Crystal	Space group	Case	Functional	Remark	Work function φ [eV]
AlGa2N3	P-3m1	(10-10) face, 7.7 Å thick film	PBEsol	-	5.42
rutile-type rhodium(IV) oxide	-	(100) face, 11.2 Å thick film	PBEsol	-	6.38
Fe2SSe	P4mm	2D form, 1-layer	LDA	doubtful	5.03
W2Co2BP	Pmn21	(010) face, 11.7 Å thick film	PBEsol	-	5.04
FeSi-type ruthenium monosilicide	P213	(001) face, 9.5 Å thick film	PBEsol	-	4.68
PdNiSi2	Pmc21	(010) face, 5.8 Å thick film	PBE	-	4.18
PdNiGe2	-	(100)-oriented slab, film thickness ~9 Å, plane indexed on the ordered lattice, Ir replacing the outermost Ni atoms	PBEsol	-	4.82
Cu3Al2	C2/m	(001) surface, 4.3 Å film	PBEsol	-	4.22
zirconium(IV) carbide (ZrC)	-	(001)-oriented slab, approximately 9 Å thick, with Mo on the outermost Zr sites	revPBE	-	3.77
VCo2Al	Fm-3m	(110) face, 8.0 Å thick film	r2SCAN	doubtful	4.72
WAl5	P6322	(10-10) surface, 4.3 Å film	r2SCAN	-	4.58
ScZrGa2Ge2	Amm2	(010) face, 3.9 Å thick film	LDA	-	4.00
antifluorite diiridium phosphide	-	(111) face, 9.7 Å thick film	RPBE	-	4.15
titanium disulphide (TiS2)	P-3m1	2D form, 2 monolayers	LDA	-	6.06
B19 MgCd	-	(110) face, 8.2 Å thick film	PBE	-	3.81
SnGeH	-	2D form	LDA	-	4.51